DFT results

Compound & System & Theory & Remark & Reaction energy ΔE for V_O (charge 0) + ½Cl$_2$ → filled site (charge +1) with E$_F$ at the conduction band minimum (negative if favourable) [eV] & Reaction energy ΔE for V_O (charge +2) + ½Cl$_2$ → filled site (charge +1) with E$_F$ at the conduction band minimum (negative if favourable) [eV] \\
\hline
Cl on O's site in amorphous InGaZnO4 (cooled at 3 K/ps) & at an O site originally bonded to Ga at 1.89 Å, Ga at 1.89 Å, Ga at 1.92 Å & DFT-r2SCAN & a learned potential made the glass; not checked against measurements; one site in one model; includes a lasting rearrangement of the glass & -2.48 & -0.57 \\